Computed values

r²SCAN+rVV10 gives a surface O atom (bonded to H and Si, and to Hf of the adsorbate; 0.1 Å above the adsorbate-free surface's top heavy atom) beside the adsorbed product of the step O-H* + Hf(NEtMe)4 → O-Hf(NEtMe)3* + HNEtMe on α-cristobalite SiO2(101) with 4.9 single silanols per nm² (coverage 0.61 per nm²) (remark: the product may have lower forms) a d(O–H) of 0.97 angstrom, a d(O–Si) of 1.65 angstrom and a surface–adsorbate O–Hf bond length of 2.53 angstrom.